First-principles data

| crystal | space group | functional | stiffness matrix element C11 [GPa] | stiffness matrix element C12 [GPa] | stiffness matrix element C13 [GPa] | stiffness matrix element C22 [GPa] | stiffness matrix element C23 [GPa] | stiffness matrix element C33 [GPa] |
|---|---|---|---|---|---|---|---|---|
| Y4SrS6 | Cmcm, no. 63 | r²SCAN | 143 | 55.3 | 38.0 | 116 | 50.5 | 115 |